Simulation summary

polar orthorhombic (Pca21) ZrO2 with Al on 18.8% of the cation sites and compensating vacancies on 4.69% of the O sites, stress-free, one quasi-random Zr26Al6O61 cell, single domain, axis 1 the long one and 3 along the polarization as counted from fluorite
functional: HSE06
remark: not checked against measurements; the polar phase is strongly distorted
elastic modulus C44: 49 GPa
elastic modulus C55: 51 GPa
elastic modulus C66: 79 GPa

α-PdCl2(110), reaction Pd* + 2 Cl* + TMEDA(g) → Pd vacancy + PdCl2(TMEDA)(g) (TMEDA = tetramethylethylenediamine) at a top Pd atom (originally bonded to 4 Cl), 1.55 nm² cell
functional: rev-vdW-DF2//r²SCAN+rVV10
remark: not checked against measurements
ΔE_overall per atom removed: 1.43 eV

SiH3 adsorbed on hydroxylated monoclinic HfO2(-111), with 2.3 terminal OH and 2.3 bridging OH per nm², coverage 0.76 per nm², intact
functional: rev-vdW-DF2//r²SCAN+rVV10
remark: not checked against measurements
adsorption energy (negative if bound): -0.86 eV

the reaction MoO2(C2H5)Br* → MoO2(C2H4)Br* + H* on Mo(110)
functional: RPBE//rev-vdW-DF2
forward activation barrier from the adsorbed reactant: 0.87 eV

InGaZnO4 (amorphous, low density, 5.24 g/cm³), O atom (neighbours Ga at 1.80 Å (which has 4 O), Zn at 1.95 Å (4 O), Ga at 1.95 Å (5 O)), defect-free quenched configuration #2, spectral broadening 1 eV, measured ZnO peak used as the energy calibration standard
functional: r²SCAN with half a core hole
remark: such values missed their lab check; a learned potential made the glass
rising-edge energy at 0.25 Mb in the O K-edge absorption spectrum: 532.67 eV
intensity-weighted mean energy of the O K-edge absorption (528–548 eV): 538.90 eV
oxygen K-shell absorption peak energy Ep (only peak): 535.6 eV

molecular H2 trapped interstitially in an amorphous In/Ga/Zn oxide, In:Ga:Zn = 1:4:1, averaged over sites bordering voids
functional: r²SCAN + transition-state theory
remark: a learned potential made the glass; not checked against measurements
log10 of the lowest-barrier hop rate per second for H2 migration, charge 0, at 100 °C: -3.3
log10 of the lowest-barrier hop rate per second for H2 migration, charge 0, at 250 °C: 1.2
log10 of the lowest-barrier hop rate per second for H2 migration, charge 0, at 400 °C: 3.7

amorphous SiO2 surface with 4.1 OH groups per nm², band of the Si-O stretch of OH bonded to Si (mixed with the motion of the slab's own bonds; the higher in wavenumber of 2 such; one mode per cell) at the reacting site before the step O-H* + SiPh(OMe)3 → O-SiPh(OMe)2* + MeOH, in-plane cell area of 1.5 nm²
functional: PBEsol
remark: one small patch, and a learned potential made the glass
d_avg of the bonds involved in the stretching mode: 1.629 Å

cubic Y2O3 (space group No. 206), Ni(Y), global-minimum configuration found for each charge state
functional: r²SCAN
remark: not checked against measurements
relaxation volume of the defect with charge 0: -13.5 Å³

P42/nmc-phase HfO2 with 6.25% Ce on the cation sublattice, dopants filling neighbouring cation planes one by one, the planes normal to the c axis of the polar phase, Hf30Ce2O64 cell at its equilibrium lattice parameters
functional: HSE06
remark: the same calculation in r2SCAN+rVV10 missed its lab check; functionals disagree widely
tr(ε^S)/3 (static, relative): 81.2
lowest principal static κ at fixed strain: 18.4
intermediate principal low-frequency dielectric constant at constant strain, ionic plus electronic: 109.6
highest principal static relative permittivity at constant strain: 115.5

AlN(10-10) with all Al on-top sites singly occupied by NH2 and all N on-top sites by H, band of the rock of NH2 bonded to Al (mixed with the Al-N stretch of NH2 bonded to Al; motion of the slab's own bonds; 4 modes per cell) at the reacting site before the step N-H* + Hf(NEtMe)4 → N-Hf(NEtMe)3* + HNEtMe, in-plane cell area of 0.9 nm²
functional: rev-vdW-DF2
remark: not checked against measurements; less sure, as it couples to atoms that were held
surface-normal component of the infrared intensity per cell: 62 km/mol

m-Hf0.5Zr0.5O2 (011) slab in vacuum (P21/c, 8 cation layers), Hf planes alternating with Zr planes, H2O coverage: 1 per 38 Å² cell on each face
functional: one-shot HSE06 on r²SCAN+rVV10 orbitals and geometries
remark: not checked against measurements; sensitive to the arrangement of H
ionization energy shift with respect to the bare film (referenced to the bulk band edge, average of both faces): -0.13 eV

gaseous Al(OiPr)⁺, doublet, cation of: isopropoxoaluminium
functional: ωB97X-D3(BJ)
vibrational zero-point energy: 2.697 eV